Calculated properties

Within HSE06 ΔSCF on r2SCAN geometries, amorphous InGaZnO4 (defect-free, quenched sample 1) (remark: such values missed their lab check; a learned potential made the glass) is found to have a change in the mean O 1s − In 3d binding energy difference relative to crystalline In$_{2}$O$_{3}$ of 0.05 eV, a change in the mean core-level separation E$_{b}$(O 1s) − E$_{b}$(Ga 2p) compared with the β-Ga$_{2}$O$_{3}$ crystal of -0.28 eV and a change in the mean O 1s − Zn 2p binding energy difference relative to crystalline ZnO of -0.28 eV. Within r2SCAN ΔSCF, amorphous In2O3 (defect-free) (remark: such values missed their lab check; a learned potential made the glass) is found to have a change in the mean binding-energy difference O 1s less In 3d (relative to crystalline In2O3, mean over 4 quenched samples) of -0.11 eV, a change in the mean binding-energy difference O 1s less In 3d (relative to crystalline In2O3, lowest of 4 quenched samples) of -0.14 eV, a change in the mean binding-energy difference O 1s less In 3d (relative to crystalline In2O3, highest of 4 quenched samples) of -0.07 eV and a 1σ spread of the change in the mean binding energy difference (O 1s − In 3d) across 4 quenched samples of 0.03 eV. the amorphous oxide of In and Ga in the atomic ratio 3:1 (quenched sample no. 3, free of defects) was studied in LAK ΔSCF on r2SCAN geometries (remark: such values missed their lab check; a learned potential made the glass), where its change in the mean O 1s − In 3d binding energy difference relative to crystalline In$_{2}$O$_{3}$ equals -0.09 eV and its change in the mean core-level separation E$_{b}$(O 1s) − E$_{b}$(Ga 2p) compared with the β-Ga$_{2}$O$_{3}$ crystal equals -0.33 eV. Within HSE06 ΔSCF on r2SCAN geometries, amorphous indium gallium zinc oxide with an atomic ratio of In:Ga:Zn = 1:1:2 (quenched sample no. 2, free of defects) (remark: such values missed their lab check; a learned potential made the glass) is found to have a change in the mean O 1s − In 3d binding energy difference relative to crystalline In$_{2}$O$_{3}$ of 0.18 eV, a change in the mean core-level separation E$_{b}$(O 1s) − E$_{b}$(Ga 2p) compared with the β-Ga$_{2}$O$_{3}$ crystal of -0.26 eV and a change in the mean O 1s − Zn 2p binding energy difference relative to crystalline ZnO of -0.28 eV. the amorphous oxide of In and Zn in the atomic ratio 1:3 (quenched sample no. 3, free of defects) was studied in HSE06 ΔSCF on r2SCAN geometries (remark: such values missed their lab check; a learned potential made the glass), where its change in the mean O 1s − In 3d binding energy difference relative to crystalline In$_{2}$O$_{3}$ equals -0.03 eV and its change in the mean O 1s − Zn 2p binding energy difference relative to crystalline ZnO equals -0.44 eV. Within HSE06 ΔSCF on r2SCAN geometries, amorphous In-Ga-Zn oxide (In:Ga:Zn = 1:1:4) (defect-free, quenched sample 4) (remark: such values missed their lab check; a learned potential made the glass) is found to have a change in the mean O 1s − In 3d binding energy difference relative to crystalline In$_{2}$O$_{3}$ of 0.01 eV, a change in the mean core-level separation E$_{b}$(O 1s) − E$_{b}$(Ga 2p) compared with the β-Ga$_{2}$O$_{3}$ crystal of -0.32 eV and a change in the mean O 1s − Zn 2p binding energy difference relative to crystalline ZnO of -0.37 eV. the amorphous oxide of In and Ga in the atomic ratio 1:1 (without defects) was studied in r2SCAN ΔSCF (remark: such values missed their lab check; a learned potential made the glass), where its change in the mean binding-energy difference O 1s less In 3d (relative to crystalline In2O3, highest of 4 quenched samples) equals 0.10 eV and its 1σ spread of the change in the mean binding energy difference (O 1s − In 3d) across 4 quenched samples equals 0.04 eV. Within LAK ΔSCF on r2SCAN geometries, amorphous indium gallium zinc oxide with an atomic ratio of In:Ga:Zn = 3:1:1 (quenched sample no. 2, free of defects) (remark: such values missed their lab check; a learned potential made the glass) is found to have a change in the mean O 1s − In 3d binding energy difference relative to crystalline In$_{2}$O$_{3}$ of -0.07 eV, a change in the mean core-level separation E$_{b}$(O 1s) − E$_{b}$(Ga 2p) compared with the β-Ga$_{2}$O$_{3}$ crystal of -0.43 eV and a change in the mean O 1s − Zn 2p binding energy difference relative to crystalline ZnO of -0.47 eV. amorphous indium gallium zinc oxide with an atomic ratio of In:Ga:Zn = 3:1:2 (quenched sample no. 4, free of defects) was studied in HSE06 ΔSCF on r2SCAN geometries (remark: such values missed their lab check; a learned potential made the glass), where its change in the mean O 1s − In 3d binding energy difference relative to crystalline In$_{2}$O$_{3}$ equals 0.02 eV, its change in the mean core-level separation E$_{b}$(O 1s) − E$_{b}$(Ga 2p) compared with the β-Ga$_{2}$O$_{3}$ crystal equals -0.30 eV and its change in the mean O 1s − Zn 2p binding energy difference relative to crystalline ZnO equals -0.38 eV. Within HSE06 ΔSCF on r2SCAN geometries, the amorphous oxide of In and Ga in the atomic ratio 1:2 (quenched sample no. 1, free of defects) (remark: such values missed their lab check; a learned potential made the glass) is found to have a change in the mean O 1s − In 3d binding energy difference relative to crystalline In$_{2}$O$_{3}$ of 0.11 eV and a change in the mean core-level separation E$_{b}$(O 1s) − E$_{b}$(Ga 2p) compared with the β-Ga$_{2}$O$_{3}$ crystal of -0.31 eV.